First-principles data

ordered Zr<sub>0.5</sub>Ti<sub>1.5</sub>Ge (I4mm) | DFT-PBEsol | min. optical phonon freq. at Γ (imag. as negative) 115.2 cm⁻¹
Hf-V-Ru compound Hf<sub>5</sub>VRu<sub>4</sub> (P4/mmm) | DFT-PBEsol (remark: not the ground state; doubtful) | min. optical phonon freq. at Γ (imag. as negative) 50.28 cm⁻¹
Hf-Ta compound Hf<sub>2</sub>Ta<sub>3</sub> (C2/m) | PET-OMat-S (machine-learned potential) | min. optical phonon freq. at Γ (imag. as negative) 36.15 cm⁻¹
Ti-Ta-Nb-Ru compound TiTaNbRu<sub>3</sub> (P4mm) | PET-MAD-S 1.6 (machine-learned potential) | min. optical phonon freq. at Γ (imag. as negative) 78.59 cm⁻¹
CoCu2Al4 (Cm) | EAM (force field) | min. optical phonon freq. at Γ (imag. as negative) 91.35 cm⁻¹
cesium lead zinc sulfide Cs<sub>2</sub>PbZn<sub>2</sub>S<sub>4</sub> (C2/m) | MACE-MPA-0 (machine-learned potential) | min. optical phonon freq. at Γ (imag. as negative) 33.35 cm⁻¹
iridium platinum silicide IrPtSi (F-43m) | PET-OMAD-S (machine-learned potential) | min. optical phonon freq. at Γ (imag. as negative) 185.6 cm⁻¹
CoCu5Al4 (C2/m) | EAM (force field) | min. optical phonon freq. at Γ (imag. as negative) 15.38 cm⁻¹
Ta-Fe-Pt compound TaFePt<sub>2</sub> (I4/mmm) | DFT-PBEsol | min. optical phonon freq. at Γ (imag. as negative) 98.30 cm⁻¹
Sn<sub>5</sub>GeSe<sub>6</sub> (C2/m) | DFT-PBEsol | min. optical phonon freq. at Γ (imag. as negative) -35.57 cm⁻¹
Ba-Ni-Ga compound BaNi<sub>2</sub>Ga<sub>2</sub> (I4/mmm) | DFT-PBEsol | min. optical phonon freq. at Γ (imag. as negative) 106.7 cm⁻¹
vanadium platinum boride VPtB (Cmcm) | SevenNet-0 (machine-learned potential) | min. optical phonon freq. at Γ (imag. as negative) 70.26 cm⁻¹